Computed values

Task: estimate the r2SCAN+rVV10 shifted to the HSE06 gap result for RbZnInAs2 (space group C2/m).
Answer: calculated onset energy in excess of the band gap E_g 0.14 eV, direct absorption edge (α = 10 μm⁻¹) 2.34 eV, 589 nm absorption coefficient due to k-conserving transitions 8.0 per μm and ideal solar cell efficiency for a 0.5 μm thick absorber with direct absorption only 28.8 %